r2SCAN+rVV10 predicts that a free-standing (001) slab of tetragonal (P42/nmc) Hf0.5Zr0.5O2 with 6 cation layers (indexed on a 3.6 × 3.6 × 5.2 Å cell, Hf and Zr in alternate planes, in-plane lattice relaxed, with areas as cut, bare) (remark: not checked against measurements; the film left that phase as it relaxed, and what it became depends on the search) has a mean bond length of O bound to 2 cations (at the surface) of 1.98 Å, a mean Bader charge of O bound to 2 cations (at the surface) of -1.24 e, a mean bond length of O bound to 4 cations (at the surface) of 2.21 Å and a mean Bader charge of O bound to 4 cations (at the surface) of -1.37 e.